formula; symmetry; theory; remark; result
Mg5InZn; No. 123; optB86b-vdW; doubtful: the k-mesh, or the interpolation on it, may be too coarse; DOS near EF (about ±0.2 eV) 0.418 states/eV per atom
Pb2CaSnTe4; No. 10; AM05; doubtful; hole effective mass (harmonic mean over directions) 0.081 m0